Calculated properties

When Pd on Zr's site in monoclinic ZrO2 (P21/c) (net spin 2 μB at charge +2 and 1 μB at charge +1, in a metastable form at charge +1) is calculated with DFT (r2SCAN) (remark: the same atoms are lower as another defect; one charge would lose its carrier to a band; such values missed their lab check), the effective phonon energy at charge +2, +2/+1 configuration coordinate is 27 meV, the reorganisation energy λ for q = +1, starting at the q = +2 equilibrium geometry is 0.62 eV, the S (q = +1, from the q = +2 geometry) is 14, the effective phonon energy at charge +1, +2/+1 configuration coordinate is 32 meV and the PL FWHM (0 K, electron capture, initial charge +2) is 0.41 eV. We ran DD-r2SCAN on aluminum at a substitutional site adjacent to gallium at a substitutional site in diamond-cubic germanium (Fd-3m) (net spin 1 μB at charge -1 and 0 μB at charge -2) (remark: the pair isn't bound at some charges; such values missed their lab check) and found that its effective phonon energy at charge -1, -1/-2 configuration coordinate is 11 meV, its reorganisation energy λ for q = -2, starting at the q = -1 equilibrium geometry is 0.13 eV, its S (q = -2, from the q = -1 geometry) is 6.8, its effective phonon energy at charge -2, -1/-2 configuration coordinate is 19 meV and its PL FWHM (0 K, electron capture, initial charge -1) is 0.14 eV. We ran DFT (r2SCAN) on silicon substituting for hafnium adjacent to tungsten substituting for hafnium in m-hafnium(IV) oxide (net spin 1 μB at charge +3 and 0 μB at charge +2) (remark: the same atoms are lower as another defect; one charge would lose its carrier to a band; such values missed their lab check) and found that its effective phonon energy at charge +3, +3/+2 configuration coordinate is 24 meV, its reorganisation energy λ for q = +2, starting at the q = +3 equilibrium geometry is 1.19 eV, its S (q = +2, from the q = +3 geometry) is 34, its effective phonon energy at charge +2, +3/+2 configuration coordinate is 30 meV and its PL FWHM (0 K, electron capture, initial charge +3) is 0.55 eV. We ran hybrid DFT (HSE06) on magnesium substituting for aluminum in rhombohedral lanthanum aluminium oxide (net spin 1 μB at charge 0 and 0 μB at charge -1) (remark: such values missed their lab check) and found that its effective phonon energy at charge 0, 0/-1 configuration coordinate is 26 meV, its reorganisation energy λ for q = -1, starting at the q = 0 equilibrium geometry is 1.26 eV, its S (q = -1, from the q = 0 geometry) is 31, its effective phonon energy at charge -1, 0/-1 configuration coordinate is 34 meV and its PL FWHM (0 K, electron capture, initial charge 0) is 0.61 eV. We ran hybrid DFT (HSE06) on a zinc vacancy in zinc telluride (ZnTe) (F-43m) (net spin 0 μB at charge 0 and 1 μB at charge -1) (remark: the spin is unsure; one vibration describes it poorly; such values missed their lab check) and found that its effective phonon energy at charge 0, 0/-1 configuration coordinate is 15 meV, its S (q = -1, from the q = 0 geometry) is 92, its effective phonon energy at charge -1, 0/-1 configuration coordinate is 16 meV and its PL FWHM (0 K, electron capture, initial charge 0) is 0.23 eV.